First-principles data

Formula  Symmetry  Case  Method  Result  experimental value
Rb2N2Cl  Pmmm  -  DFT-r2SCAN  ρ 2.69 g/cm^3; energy of cohesion 3.43 eV atom⁻¹  -
WTaCuO₇  P2₁/c  -  r2SCAN+rVV10  ρ 8.11 g/cm^3; energy relative to the most stable decomposition products 97 meV/atom; energy of cohesion 6.18 eV atom⁻¹  -
manganese(II) sulfate (MnSO₄)  Cmcm  -  r2SCAN+U  ρ 3.44 g/cm^3; energy relative to the most stable decomposition products -130 meV/atom  density = 3.46 g/cm³ (α, X-ray density, from lattice constants)
Pt₃Te  I4/mmm  spin-paired calculation  r2SCAN+rVV10  ρ 15.42 g/cm^3; energy of cohesion 5.32 eV atom⁻¹; electronic density of states at the Fermi level N(EF) 0.799 per eV per atom  -
Nb₄Gd₃O₃  C2/m  -  DFT-r2SCAN  ρ 8.60 g/cm^3; energy relative to the most stable decomposition products 350 meV/atom; energy of cohesion 6.14 eV atom⁻¹; electronic density of states at the Fermi level N(EF) 0.35 per eV per atom  -
CsPbBi  Pnma  -  DFT-r2SCAN  ρ 5.97 g/cm^3; energy relative to the most stable decomposition products 50 meV/atom; energy of cohesion 2.30 eV atom⁻¹  -
NbCrGe  P4/nmm  -  DFT-r2SCAN  ρ 7.75 g/cm^3; energy relative to the most stable decomposition products 14 meV/atom; energy of cohesion 4.92 eV atom⁻¹; electronic density of states at the Fermi level N(EF) 0.59 per eV per atom  -
PdCoS₂  Pmmm  -  DFT-r2SCAN  ρ 5.40 g/cm^3; energy relative to the most stable decomposition products 133 meV/atom; energy of cohesion 4.04 eV atom⁻¹; electronic density of states at the Fermi level N(EF) 0.06 per eV per atom  -
TiMgTeO₆  P312  -  r2SCAN+U  ρ 4.87 g/cm^3; energy relative to the most stable decomposition products 57 meV/atom  -
CuGe₂O₅  C2/m  -  DFT-r2SCAN  ρ 6.19 g/cm^3; energy relative to the most stable decomposition products 24 meV/atom; energy of cohesion 4.76 eV atom⁻¹  -
Ti₃MgN  Pm3̄m  -  DFT-r2SCAN  ρ 4.14 g/cm^3; energy relative to the most stable decomposition products 97 meV/atom; energy of cohesion 4.89 eV atom⁻¹; electronic density of states at the Fermi level N(EF) 0.59 per eV per atom  -
CuHfAsSe  P3m1  -  DFT-r2SCAN  ρ 8.17 g/cm^3; energy relative to the most stable decomposition products 14 meV/atom; energy of cohesion 4.82 eV atom⁻¹  -